| formula | space group | case | functional | remark | result |
|---|---|---|---|---|---|
| gas-phase dissociative electron attachment e⁻ + TiF2(NMe2) → TiF(NMe2) + F⁻ | - | - | B2GP-PLYP-D3(BJ)//ωB97X-D3(BJ) | not checked against measurements | thermochemical reaction threshold ΔE(0 K) 3.21 eV |
| wurtzite InN | P6_3mc | As at an interstitial site (As_{i}) | r²SCAN | - | d_NN(As–N) at q = +3 1.89 Å |
| free-standing (101) slab of tetragonal (P42/nmc) ZrO2 with 8 cation layers | - | indexed on a 3.6 × 3.6 × 5.2 Å cell, in-plane lattice relaxed, with areas as cut, bare | r2SCAN+rVV10 | the same calculation in HSE06 missed its lab check; the k-mesh can miss a band edge | IP (bulk VBM, average of both sides) 7.64 eV |
| gas-phase reaction PtCl2 → PtCl + Cl | - | - | r2SCAN+rVV10//PBE0-D3(BJ) | not checked against measurements; spin-orbit coupling is treated only roughly | Δ_rH(298 K) 380.5 kJ/mol |
| an O vacancy near the interface of amorphous Al2O3 on amorphous InGaZnO4 | - | 0.7 Å into the amorphous InGaZnO4 from interface 2, total charge +2, reaction: H in the O vacancy + H on a nearby anion → the vacancy + H2 | HSE06 + transition-state theory with a kT/h prefactor | one path at one site in one model; may include a change elsewhere in the stack; not checked against measurements | decadic logarithm of the forward rate constant in 1/s, corrected for zero-point energy, at 125 °C -0.5; decadic logarithm of the forward rate constant in 1/s, corrected for zero-point energy, at 400 °C 5.2; log10(k_reverse [s⁻¹]) at 125 °C, incl. ZPE 9.9; log10(k_reverse [s⁻¹]) at 400 °C, incl. ZPE 11.4 |
| monocation [RuF(H2O)5]⁺ in water solution | - | octahedral, singlet | ωB97M-V/SMD//B3LYP-D4 with 12 explicit outer waters | - | total outer-water charge (IAO) 0.32 e |
| bare Cu(111) surface | - | reaction [C2F3O2]* + Ru(tmm)(CO)3 → [C2F3O2]Ru(tmm)(CO)2* + CO (Ru(tmm)(CO)3 = tricarbonyl(trimethylenemethane)ruthenium) at a full inhibitor layer of CF3COOH (bound by CF3COOH → C2O2F3* + ½ H2; 6.1 per nm²), 1.48 nm² cell, gas at 10 Pa | transition-state theory on rev-vdW-DF2//r2SCAN+rVV10 | not checked against measurements; a higher saddle may lie on the way; a spectator ligand has slipped on or left its metal; with estimated vibrations | log10 of the site-normalized net reaction rate in s⁻¹ at 150 °C, with competing channels neglected -31.2; log10 of the site-normalized net reaction rate in s⁻¹ at 250 °C, with competing channels neglected -25.4; log10 of the site-normalized net reaction rate in s⁻¹ at 350 °C, with competing channels neglected -21.4 |
| nonpolar orthorhombic Pbcn polymorph of Hf0.5Zr0.5O2 at an Sn cation fraction of 37.5% | - | stress-free, one quasi-random Sn12Hf10Zr10O64 cell | PBEsol | not checked against measurements | pseudocubic lattice parameter, shortest axis 4.898 Å; median of the three pseudocubic lattice parameters 5.202 Å; longest pseudocubic lattice parameter 5.701 Å |
| self-trapped holes (a peroxide at charge +2) in amorphous In-Ga-Zn oxide (In:Ga:Zn = 1:3:2) | - | on atoms within a few Å of an O site at the top of the valence band, originally bonded to Zn at 1.89 Å, Zn at 1.98 Å, In at 2.04 Å | r²SCAN | a learned potential made the glass; not checked against measurements, and a related check on crystals missed; a single hole may be bound too weakly; one site in one model | trap depth E_c − E_t (+1/0) 1.54 eV; trap level E_t − E_v (+1/0) 0.05 eV |
| stepped Mo(321) with one top-plane Mo atom replaced by Ni | - | - | r2SCAN+rVV10 on rescaled rev-vdW-DF2 geometries | the same calculation in rev-vdW-DF2 missed its lab check on pure metals | energy of substituting an atom from ferromagnetic solid nickel for molybdenum, with the removed atom going to solid molybdenum -0.32 eV; solute segregation energy (zero at the corresponding site 4.0 Å deep, negative where this site is more stable) -1.31 eV |
| clean NiAl(110) surface | - | surface Al atom (bonded to 6 Ni and 2 Al, and to O of the adsorbate; 0.2 Å above the adsorbate-free surface's top heavy atom) beside intact adsorbed AlMe2(OiPr), coverage 1.08 per nm² | r2SCAN ΔSCF on r2SCAN+rVV10 geometries | its lab check passed, but had no case like this | binding energy offset of the aluminum 2p3/2 photoemission peak from the substrate's own peak 0.34 eV; initial-state contribution to the Al 2p3/2 core-level shift relative to the substrate peak 0.31 eV; relaxation contribution to the Al 2p3/2 chemical shift with respect to the substrate peak 0.03 eV |
| Al1 Ru1 | Pm-3m | randomly located hydrogen interstitial defects (H_i), 11.8 per 100 lattice sites | PBEsol | - | typical nearest-neighbor distance d(H–H) 3.15 Å; typical interatomic distance from hydrogen to the closest aluminum atom 1.85 Å; typical interatomic distance from hydrogen to the closest ruthenium atom 1.68 Å; typical nearest-neighbor distance d(Al–Al) 2.92 Å; typical interatomic distance from aluminum to the closest ruthenium atom 2.56 Å; typical nearest-neighbor distance d(Ru–Ru) 2.95 Å |
| dissociative electron attachment to gas-phase TiF4(PH3) yielding TiF3(PH3)⁻ + F | - | - | B2GP-PLYP-D3(BJ)//ωB97X-D3(BJ) | not checked against measurements | thermochemical reaction threshold ΔE(0 K) 4.92 eV |
| 4H-SiC | P63mc | interstitial C next to interstitial O, 4H polytype, charge +1, spin 1/2, about Cs symmetry, nucleus: Si with 3 C at 1.72 to 1.79 Å and 1 O at 1.74 Å, 1.72 Å from the atom with the most spin | PBEsol on HSE06 geometries | - | net unpaired spin inside the atomic Voronoi polyhedron 0.015 electrons |
| gaseous SnH2(AsH3)⁻ | - | doublet, anion of: (arsine)dihydridotin | ωB97X-D3(BJ) | - | Sn–H distance (center to ligand) 1.792 Å; d(Sn–As) 3.326 Å; smallest As–Sn–H valence angle 85 deg; ∠(As–Sn–H)_max 96 deg; angle subtended at Sn by two H atoms 92 deg |
| SiO2 on polar 4H-SiC surfaces | - | Si atom (bonded to 3 O at 1.61 to 1.64 Å and 1 C at 1.90 Å; 2.4 Å from the defect's centre; 1.2 Å into the amorphous SiO2 from the interface at the C face (000-1) of 4H-SiC) at interstitial C (charge -1; spin moment 1 μB; 1.8 Å into the amorphous SiO2 from the interface at the C face (000-1) of 4H-SiC) in a stack | HSE06 ΔSCF | atoms' shifts narrowly missed their lab check; one small model of the interface; the mean of any spin-split line; the frozen core made Si's shifts 12% too large in test molecules | Si 2p core-level shift (CLS) referenced to the same atom in the defect-free cell -1.17 eV |
| tetragonal (P42/nmc) Hf0.5Zr0.5O2 | - | clamped to the polar phase's (101) plane at +3% biaxial strain, in its own lowest orientation, one quasi-random Hf16Zr16O64 cell | r²SCAN | the same calculation in r2SCAN+rVV10 missed its lab check; the tetragonal cell is distorted, and is tetragonal only on average | average clamped static dielectric constant 25.9; static permittivity normal to the film at fixed strain, with its fourfold axis at about 45° to the film's normal 24.1; smallest principal component of the clamped static dielectric tensor 18.6; intermediate principal static dielectric constant at constant strain 29.0; highest principal component of the static clamped-strain permittivity 30.1 |
| second transition state in the aqueous cleavage of the Si-Cl bond of SiCl3-Cl by HF | - | 3 further explicit waters, etchant at 1 mol/L, associative path; at this point: Si-Cl breaks | ωB97M-V/SMD//B3LYP-D4 | - | WBI of the Si–Cl bond to the leaving group 0.28; net atomic charge of the silicon centre from intrinsic atomic orbitals 1.36 e; intrinsic atomic orbital (IAO) charge of the departing chlorine -0.64 e |
| layered hexagonal (held flat) GaN with Mg on 8.33% of the cation sites and O on 8.33% of the anion sites | - | stress-free, one quasi-random Ga44Mg4N44O4 cell | r2SCAN+rVV10 | - | effective coordination number around Ga 3.6; mean interatomic distance from Ga to its bonded neighbors 1.945 Å; effective coordination number around Mg 4.3; mean interatomic distance from Mg to its bonded neighbors 2.055 Å; effective coordination number around N 3.7; mean interatomic distance from N to its bonded neighbors 1.953 Å |
| Ti(OiPr)4 adsorbed on bare β-Ga2O3(010) | - | coverage 0.49 per nm², intact | r2SCAN+rVV10 | the surface is metastable, as it has a lower form | adsorption-induced deformation energy of the surface 2.22 eV; E_def(adsorbate) 3.74 eV; interaction energy of the deformed adsorbate and surface -10.88 eV; nonlocal dispersion component of E_ads -1.18 eV |
| bare W(110) | - | reaction [C4H10O3P]H* + MoCl5 → [C4H10O3P]MoCl4* + HCl at a full inhibitor layer of butylphosphonic acid (bound by BuPO3H2 → PC4H10O3* + ½ H2; 5.4 per nm²), 1.48 nm² cell | r2SCAN+rVV10 | not checked against measurements; from a constrained structure, not a true saddle | transition-state level, with the zero of energy at the separated reactants 0.37 eV |
| isolated system of one neutral oxygen atom and one neutral cadmium atom | - | lowest electronic state found | scalar-relativistic r2SCAN | - | energy spacing of the two most stable electronic configurations identified at an interatomic distance of 1.8 Å 0.27 eV; energy spacing of the two most stable electronic configurations identified at an interatomic distance of 2 Å 0.41 eV |
| C | Fd-3m | Au on C's site, neutral, 3 unpaired electrons | PBEsol | from a small supercell, whose images affect the defect strongly | direction-independent on-site spring constant k of gold 41.0 eV/Å² |
| amorphous MoO3 with 4.1 OH per nm² (a model of molybdenum's native oxide) | - | reaction MoCl5 → MoCl4* + Cl* at a full inhibitor layer of butanethiol (bound by BuSH + OH* → C4H9S* + H2O; 4.1 per nm²), less one molecule per cell,, 1.46 nm² cell | optB88-vdW//r2SCAN+rVV10 | not checked against measurements; a structure isn't fully relaxed; from a constrained structure, not a true saddle; may be too low, as electrons probably enter the slab's coarsely sampled conduction band; one patch of a glass that a learned potential made | transition-state level, with the zero of energy at the separated reactants -0.42 eV; activation energy from the adsorbed state 0.69 eV; inhibitor-induced shift in transition-state energy (inhibited minus uninhibited surface, each at its best site) 0.46 eV |